First-principles data

Fe3Pt2PdNi6 [Pmm2, orthorhombic] by DFT (LDA) -> density of electronic states g(E) within roughly 0.4 eV on either side of the Fermi level 1.075 states/eV per atom, spin polarization near the Fermi level -54.66 %, largest local spin magnetic moment μ_spin 2.864 μB
Ti3ZrS3Se5 [Cm, monoclinic], external pressure of 8 GPa by rev-vdW-DF2 (remark: doubtful: the average over energy may be far from the value at the Fermi level itself, and can even change the other way) -> density of electronic states g(E) within roughly 0.4 eV on either side of the Fermi level 0.309 states/eV per atom
Mn2B [Fddd, orthorhombic], +3% (100) biaxial strain, out-of-plane dimension fixed by TPSS -> density of electronic states g(E) within roughly 0.4 eV on either side of the Fermi level 1.113 states/eV per atom
Pd3Se4 [Fd-3m, cubic] by PBEsol+SOC -> density of electronic states g(E) within roughly 0.4 eV on either side of the Fermi level 0.531 states/eV per atom
SrAl6Zn4 [P-6m2, hexagonal] by DFT (LDA) (remark: doubtful) -> density of electronic states g(E) within roughly 0.4 eV on either side of the Fermi level 0.370 states/eV per atom
MoO2 [Pa-3, cubic], constrained to the RuO2 lattice by SCAN+rVV10 -> density of electronic states g(E) within roughly 0.4 eV on either side of the Fermi level 0.218 states/eV per atom, spin polarization near the Fermi level 79.21 %, largest local spin magnetic moment μ_spin 1.847 μB
Ta6ZnAu [P4/mmm] by DFT (r2SCAN) -> density of electronic states g(E) within roughly 0.4 eV on either side of the Fermi level 0.764 states/eV per atom
TiSn2VSe3S5 [Pm] by DFT (LDA) -> density of electronic states g(E) within roughly 0.4 eV on either side of the Fermi level 0.451 states/eV per atom, spin polarization near the Fermi level 35.39 %, largest local spin magnetic moment μ_spin 1.031 μB
PtAsS [P2_13, cubic] by DFT (PBEsol) -> density of electronic states g(E) within roughly 0.4 eV on either side of the Fermi level 0.471 states/eV per atom
BaFePtP2 [F222, orthorhombic], -4.5% [110] uniaxial strain, lateral dimensions fixed by DFT (PBEsol) -> density of electronic states g(E) within roughly 0.4 eV on either side of the Fermi level 0.668 states/eV per atom, largest local spin magnetic moment μ_spin 0.814 μB, strain-induced change in total energy 15.51 meV/atom, applied uniaxial stress (σ > 0 for tension) -6.694 GPa
Fe4Co4SiGe3 [Pm, monoclinic] by DFT (PBEsol) -> density of electronic states g(E) within roughly 0.4 eV on either side of the Fermi level 1.034 states/eV per atom, spin polarization near the Fermi level -42.71 %, largest local spin magnetic moment μ_spin 2.217 μB
Zr2TiCrS8 [P-3m1, trigonal], constrained to the Zr2TiTaS8 lattice by MS0 -> density of electronic states g(E) within roughly 0.4 eV on either side of the Fermi level 0.202 states/eV per atom, spin polarization near the Fermi level 54.41 %, largest local spin magnetic moment μ_spin 2.784 μB